## InCu2 (P6/mmm), on the lattice of LaCu2
DFT (PBEsol) results
electronic density of states near the Fermi level (within about 0.2 eV): 0.406 states/eV per atom
average electron speed at the Fermi level: 9.537 10⁵ m/s
intraband plasma frequency ωp (isotropic average): 7.830 eV
ħω_p,ab: 7.811 eV
c-axis unscreened plasma energy: 7.867 eV
direction-averaged ρλ: 8.615 10⁻¹⁶ Ω m²

## K₂AuCuO₄ (Amm2, #38)
PBEsol+U results
remark: doubtful
directionally averaged hole effective mass (harmonic mean): 2.280 m₀